SrZn2GeSi(100) surface (I4mm), t_film = 6.5 Å | HSE06 hybrid DFT (remark: doubtful: it includes the strain energy of another functional's geometry) | surface energy γ: 0.90 J m⁻²
Co2Ni(110) surface (I4/mmm), t_film = 3.4 Å | r2SCAN meta-GGA (remark: doubtful: it includes the strain energy of another functional's geometry) | surface energy γ: 2.41 J m⁻²
Cr2Ag2SbS6(010) surface (C2/m), t_film = 10.7 Å | SevenNet-l3i5 (machine-learned potential) | surface energy γ: 0.34 J m⁻²
LaIrSb (P-62m), (10-10) surface, 19.4 Å film | DFT (PBEsol) | surface energy γ: 1.00 J m⁻²
Ca6AuSb2 (P-62m), (10-10) surface, 21.3 Å film | HSE06 hybrid DFT (remark: doubtful: it includes the strain energy of another functional's geometry) | surface energy γ: 0.54 J m⁻²
Nb2Al3(110) surface (C2/m), t_film = 9.7 Å | r2SCAN meta-GGA | surface energy γ: 2.35 J m⁻²
Ta2Mo(11-20) surface (P-3m1), t_film = 9.1 Å | r2SCAN meta-GGA | surface energy γ: 2.69 J m⁻²
RuCrP2(110) surface (Pmc21), t_film = 8.1 Å | SevenNet-l3i5 (machine-learned potential) | surface energy γ: 1.46 J m⁻²
Bi3AsS3(010) surface (P21/m), t_film = 8.2 Å | r2SCAN meta-GGA | surface energy γ: 0.27 J m⁻²
RhNiCu4(110) surface (P4/mmm), t_film = 5.4 Å | MACE-MPA-0 (machine-learned potential) | surface energy γ: 1.60 J m⁻²
BaPt2Zn2 (I4/mmm), (100) surface, 8.6 Å film | r2SCAN meta-GGA | surface energy γ: 0.98 J m⁻²
La2TaN3O(100) surface (Immm), t_film = 7.9 Å | r2SCAN meta-GGA | surface energy γ: 1.25 J m⁻²
ZrNbMn2(110) surface (P4/mmm), t_film = 8.7 Å | MACE-MPA-0 (machine-learned potential) | surface energy γ: 1.79 J m⁻²
Ir2Ni8Zn(100) surface (C2/m), t_film = 12.2 Å | BEEF-vdW (remark: doubtful: it includes the strain energy of another functional's geometry) | surface energy γ: 2.69 J m⁻²
Zr2AlSi2(100) surface (Immm), t_film = 3.9 Å | HSE06 hybrid DFT (remark: doubtful: it includes the strain energy of another functional's geometry) | surface energy γ: 1.83 J m⁻²
MgRu2Sn2(100) surface (P4/mbm), t_film = 3.7 Å | TM (remark: doubtful: it includes the strain energy of another functional's geometry) | surface energy γ: 1.96 J m⁻²